## Ba2YCu4O8 (Cmmm), (061) surface
r2SCAN results
workfunction: 4.66 eV

## B2 ZrOs, (110) surface
r2SCAN results
workfunction: 4.34 eV

## lanthanum platinum silicide La2Pt6Si (R-3m, no. 166), (10-11) surface
LDA results
workfunction: 4.05 eV

## cobalt platinum boride Co4PtB3 (I4/mcm, no. 140), (102) surface
r2SCAN results
workfunction: 4.91 eV

## TaGe (P213), (210) surface
r2SCAN results
workfunction: 4.57 eV

## SrCu (P63/mmc), (0001) surface
r2SCAN results
workfunction: 2.73 eV

## manganese titanium oxide MnTi2O4 (Fd-3m, no. 227), (111) surface
r2SCAN results
workfunction: 3.57 eV

## Pt4Si (Cmmm), (010) surface
LDA results
workfunction: 5.92 eV

## Zr30In5CBi18 (P-31m), (10-12) surface
PBEsol results
workfunction: 3.90 eV

## Ti6Ru6OsAl intermetallic (C2/m, no. 12), (311) surface
r2SCAN results
workfunction: 4.61 eV

## Ni12In6TaTe12 (P21/m), (010) surface, no spin
r2SCAN+rVV10 results
workfunction: 4.36 eV

## osmium beryllium silicide OsBeSi (Pnma, no. 62), (100) surface
r2SCAN results
workfunction: 4.70 eV

## ZrSb2 (I4/mcm), (211) surface
PBEsol results
workfunction: 4.69 eV

## Sc3Ni intermetallic (Pnma, no. 62), (100) surface, spin-restricted
r2SCAN results
workfunction: 2.74 eV

## In4PbBi3 intermetallic (I4/mcm, no. 140), (114) surface
r2SCAN+rVV10 results
workfunction: 4.17 eV

## Lu2RuAl (Fm-3m), (210) surface
r2SCAN results
workfunction: 3.31 eV

## W2Pt2C (P63/mmc), (0001) surface
r2SCAN results
workfunction: 4.96 eV

## Mg2RhGa intermetallic (Fm-3m, no. 225), (331) surface
r2SCAN+rVV10 results
workfunction: 3.84 eV

## Mg3Cu2 intermetallic (P4132, no. 213), (210) surface
LDA results
workfunction: 3.69 eV

## Ta3Re4Al (I4/mmm), (105) surface
PBEsol results
workfunction: 4.12 eV

## Zr2Nb2Mn3Fe3Si2 (P-6m2), (11-20) surface
r2SCAN results
workfunction: 4.14 eV

## CuAl2-type Mo2B, (310) surface
r2SCAN results
workfunction: 4.45 eV

## Fe4CoAl intermetallic (P4/mmm, no. 123), (101) surface
r2SCAN results
workfunction: 4.07 eV

## Fe2NiPt2Al (P2/m), (001) surface
r2SCAN results
workfunction: 4.79 eV

## Hf16AgC12S8 (P2/m, no. 10), (001) surface
r2SCAN results
workfunction: 6.50 eV

## Ta2MnCo3 intermetallic (R-3m, no. 166), (12-32) surface
r2SCAN results
workfunction: 4.08 eV

## Au2AsP2 (C2/m), (010) surface
r2SCAN results
workfunction: 5.15 eV

## NiPd2Pt2 intermetallic (P4/mmm, no. 123), (102) surface
r2SCAN results
workfunction: 4.92 eV

## W5Si6 (I4/mmm), (112) surface
r2SCAN results
workfunction: 4.68 eV

## D019 WIr3 (P63/mmc, no. 194), (0001) surface
r2SCAN results
workfunction: 5.42 eV

## thorium iron boride ThFe2B2 (Fddd, no. 70), (101) surface, spin-restricted
r2SCAN results
workfunction: 3.78 eV

## SrRh2P4 (I4/mmm), (211) surface
r2SCAN results
workfunction: 4.27 eV